gaseous ZnMe2(thf), name: dimethyl(tetrahydrofuran)zinc | G0W0@ωB97X-D3(BJ)//ωB97X-D3(BJ) (remark: not checked against measurements) | binding energy of the occupied level numbered 8 from the HOMO, degenerate sets counted once 13.0 eV | binding energy of the occupied level numbered 9 from the HOMO, degenerate sets counted once 13.1 eV | binding energy of the occupied level numbered 10 from the HOMO, degenerate sets counted once 13.2 eV | binding energy of the occupied level numbered 11 from the HOMO, degenerate sets counted once 14.4 eV | binding energy of the occupied level numbered 12 from the HOMO, degenerate sets counted once 15.0 eV | binding energy of the occupied level numbered 13 from the HOMO, degenerate sets counted once 15.6 eV
gaseous ZnEt(NCO), name: ethyl(isocyanato)zinc | G0W0@ωB97X-D3(BJ)//ωB97X-D3(BJ) (remark: not checked against measurements) | binding energy of the occupied level numbered 8 from the HOMO, degenerate sets counted once 15.2 eV | binding energy of the occupied level numbered 9 from the HOMO, degenerate sets counted once 15.5 eV | binding energy of the occupied level numbered 10 from the HOMO, degenerate sets counted once 16.7 eV | binding energy of the occupied level numbered 11 from the HOMO, degenerate sets counted once 17.7 eV | binding energy of the occupied level numbered 12 from the HOMO, degenerate sets counted once 18.6 eV | binding energy of the occupied level numbered 13 from the HOMO, degenerate sets counted once 20.6 eV
gaseous InCl2(OCH2CF3), name: dichloro(2,2,2-trifluoroethoxo)indium | G0W0@ωB97X-D3(BJ)//ωB97X-D3(BJ) (remark: not checked against measurements) | binding energy of the occupied level numbered 8 from the HOMO, degenerate sets counted once 15.3 eV | binding energy of the occupied level numbered 9 from the HOMO, degenerate sets counted once 16.0 eV | binding energy of the occupied level numbered 10 from the HOMO, degenerate sets counted once 16.0 eV | binding energy of the occupied level numbered 11 from the HOMO, degenerate sets counted once 16.1 eV | binding energy of the occupied level numbered 12 from the HOMO, degenerate sets counted once 16.7 eV | binding energy of the occupied level numbered 13 from the HOMO, degenerate sets counted once 17.1 eV
gaseous ZnCl(dmp), name: chloro(3-dimethylaminopropyl)zinc | G0W0@ωB97X-D3(BJ)//ωB97X-D3(BJ) (remark: not checked against measurements) | binding energy of the occupied level numbered 8 from the HOMO, degenerate sets counted once 13.3 eV | binding energy of the occupied level numbered 9 from the HOMO, degenerate sets counted once 13.9 eV | binding energy of the occupied level numbered 10 from the HOMO, degenerate sets counted once 14.7 eV | binding energy of the occupied level numbered 11 from the HOMO, degenerate sets counted once 14.7 eV | binding energy of the occupied level numbered 12 from the HOMO, degenerate sets counted once 15.2 eV | binding energy of the occupied level numbered 13 from the HOMO, degenerate sets counted once 16.0 eV
gaseous ZnCl(Me-amd), name: chloro(N,N'-dimethylacetamidinato)zinc | G0W0@ωB97X-D3(BJ)//ωB97X-D3(BJ) (remark: not checked against measurements) | binding energy of the occupied level numbered 8 from the HOMO, degenerate sets counted once 13.9 eV | binding energy of the occupied level numbered 9 from the HOMO, degenerate sets counted once 14.4 eV | binding energy of the occupied level numbered 10 from the HOMO, degenerate sets counted once 14.7 eV | binding energy of the occupied level numbered 11 from the HOMO, degenerate sets counted once 15.0 eV | binding energy of the occupied level numbered 12 from the HOMO, degenerate sets counted once 15.9 eV | binding energy of the occupied level numbered 13 from the HOMO, degenerate sets counted once 16.0 eV
gaseous SbCl3(OMe2), name: trichloro(dimethyl ether)antimony | G0W0@ωB97X-D3(BJ)//ωB97X-D3(BJ) (remark: not checked against measurements) | binding energy of the occupied level numbered 8 from the HOMO, degenerate sets counted once 13.6 eV | binding energy of the occupied level numbered 9 from the HOMO, degenerate sets counted once 13.7 eV | binding energy of the occupied level numbered 10 from the HOMO, degenerate sets counted once 14.3 eV | binding energy of the occupied level numbered 11 from the HOMO, degenerate sets counted once 14.9 eV | binding energy of the occupied level numbered 12 from the HOMO, degenerate sets counted once 17.0 eV | binding energy of the occupied level numbered 13 from the HOMO, degenerate sets counted once 17.1 eV
gaseous GeH3(vinyl), name: vinylgermane | G0W0@ωB97X-D3(BJ)//ωB97X-D3(BJ) (remark: not checked against measurements) | binding energy of the occupied level numbered 8 from the HOMO, degenerate sets counted once 24.4 eV
gaseous InCl(NMe2)2, name: chlorobis(dimethylamido)indium | G0W0@ωB97X-D3(BJ)//ωB97X-D3(BJ) (remark: not checked against measurements) | binding energy of the occupied level numbered 8 from the HOMO, degenerate sets counted once 13.5 eV | binding energy of the occupied level numbered 9 from the HOMO, degenerate sets counted once 13.9 eV | binding energy of the occupied level numbered 10 from the HOMO, degenerate sets counted once 15.1 eV | binding energy of the occupied level numbered 11 from the HOMO, degenerate sets counted once 15.4 eV | binding energy of the occupied level numbered 12 from the HOMO, degenerate sets counted once 15.7 eV | binding energy of the occupied level numbered 13 from the HOMO, degenerate sets counted once 16.4 eV
gaseous NI3, name: nitrogen triiodide | G0W0@ωB97X-D3(BJ)//ωB97X-D3(BJ) (remark: not checked against measurements) | binding energy of the occupied level numbered 8 from the HOMO, degenerate sets counted once 21.9 eV | binding energy of the occupied level numbered 9 from the HOMO, degenerate sets counted once 27.1 eV
gaseous Al(SH)3, name: tris(sulfanyl)aluminium | G0W0@ωB97X-D3(BJ)//ωB97X-D3(BJ) (remark: not checked against measurements) | binding energy of the occupied level numbered 8 from the HOMO, degenerate sets counted once 23.0 eV
gaseous ZnEt(SMe), name: ethyl(methanethiolato)zinc | G0W0@ωB97X-D3(BJ)//ωB97X-D3(BJ) (remark: not checked against measurements) | binding energy of the occupied level numbered 8 from the HOMO, degenerate sets counted once 14.8 eV | binding energy of the occupied level numbered 9 from the HOMO, degenerate sets counted once 14.9 eV | binding energy of the occupied level numbered 10 from the HOMO, degenerate sets counted once 16.9 eV | binding energy of the occupied level numbered 11 from the HOMO, degenerate sets counted once 17.0 eV | binding energy of the occupied level numbered 12 from the HOMO, degenerate sets counted once 19.9 eV | binding energy of the occupied level numbered 13 from the HOMO, degenerate sets counted once 20.1 eV
gaseous In(O2CH)3, name: tris(formato)indium | G0W0@ωB97X-D3(BJ)//ωB97X-D3(BJ) (remark: not checked against measurements) | binding energy of the occupied level numbered 8 from the HOMO, degenerate sets counted once 17.5 eV | binding energy of the occupied level numbered 9 from the HOMO, degenerate sets counted once 20.7 eV | binding energy of the occupied level numbered 10 from the HOMO, degenerate sets counted once 21.2 eV | binding energy of the occupied level numbered 11 from the HOMO, degenerate sets counted once 25.5 eV | binding energy of the occupied level numbered 12 from the HOMO, degenerate sets counted once 31.1 eV | binding energy of the occupied level numbered 13 from the HOMO, degenerate sets counted once 34.1 eV
gaseous ZnMe(OEt), name: ethoxo(methyl)zinc | G0W0@ωB97X-D3(BJ)//ωB97X-D3(BJ) (remark: not checked against measurements) | binding energy of the occupied level numbered 8 from the HOMO, degenerate sets counted once 14.0 eV | binding energy of the occupied level numbered 9 from the HOMO, degenerate sets counted once 15.0 eV | binding energy of the occupied level numbered 10 from the HOMO, degenerate sets counted once 15.8 eV | binding energy of the occupied level numbered 11 from the HOMO, degenerate sets counted once 17.0 eV | binding energy of the occupied level numbered 12 from the HOMO, degenerate sets counted once 17.1 eV | binding energy of the occupied level numbered 13 from the HOMO, degenerate sets counted once 17.2 eV
gaseous SnCl3(NH2), name: amidotrichlorotin | G0W0@ωB97X-D3(BJ)//ωB97X-D3(BJ) (remark: not checked against measurements) | binding energy of the occupied level numbered 8 from the HOMO, degenerate sets counted once 17.5 eV | binding energy of the occupied level numbered 9 from the HOMO, degenerate sets counted once 25.1 eV | binding energy of the occupied level numbered 10 from the HOMO, degenerate sets counted once 25.9 eV | binding energy of the occupied level numbered 11 from the HOMO, degenerate sets counted once 27.3 eV